Within PBEsol, the (11-20) surface plane of Y2InP (space group No. 166) (3.9 Å thin film) (remark: doubtful) is found to have a density of states within about 0.2 eV of the Fermi energy of 0.795 states/eV per atom.

Within vdW-DF-cx, a (001) thin film of Au4Cu2Zn3 (approximately 12 Å thick, indexed in the unit cell of the ordered structure) is found to have a density of states within about 0.2 eV of the Fermi energy of 0.260 states/eV per atom.

A (110) thin film of AuCu2Zn (~9 Å thick ({101} of the parent tetragonal lattice), outermost Au replaced by Ag) was studied in HSEsol (remark: doubtful), where its density of states within about 0.2 eV of the Fermi energy equals 0.244 states/eV per atom.

Within vdW-DF-cx, Sr2O5I (space group C2) is found to have a density of states within about 0.2 eV of the Fermi energy of 0.439 states/eV per atom.

A (10-10) thin film of YPt2Sn (roughly 12 Å in thickness, outermost Pt sites occupied by Pd) was studied in HSE06, where its density of states within about 0.2 eV of the Fermi energy equals 0.275 states/eV per atom.

The (10-10) surface plane of ZrCoZn (space group No. 189) (11.7 Å thin film) was studied in PBEsol, where its density of states within about 0.2 eV of the Fermi energy equals 0.809 states/eV per atom.

A (100) thin film of Ta2WB2 (thickness ≈ 12 Å, indices referred to the ordered cell, Nb substituted for the outermost Ta) was studied in r2SCAN, where its density of states within about 0.2 eV of the Fermi energy equals 0.465 states/eV per atom.

Within PBEsol, a (001) thin film of CaNiIn2 (roughly 8 Å in thickness, outermost In sites occupied by Al) (remark: doubtful) is found to have a density of states within about 0.2 eV of the Fermi energy of 0.578 states/eV per atom.

Within HSE06, the (10-10) surface plane of CrRh5 (space group No. 189) (16.0 Å thin film) is found to have a density of states within about 0.2 eV of the Fermi energy of 0.887 states/eV per atom.

Within r2SCAN, a (101) thin film of Y3Rh2Sn (thickness ≈ 10 Å, indices referred to the ordered cell, Pt substituted for the outermost Rh) is found to have a density of states within about 0.2 eV of the Fermi energy of 0.632 states/eV per atom.

TaWMo2 (space group No. 123) was studied in v2-sregTM, where its density of states within about 0.2 eV of the Fermi energy equals 0.471 states/eV per atom and its ⟨vF⟩ equals 6.976 10⁵ m/s.

Within HSE06, the (010) surface plane of Hf2CoSi2 (space group No. 12) (5.8 Å thin film) is found to have a density of states within about 0.2 eV of the Fermi energy of 0.549 states/eV per atom.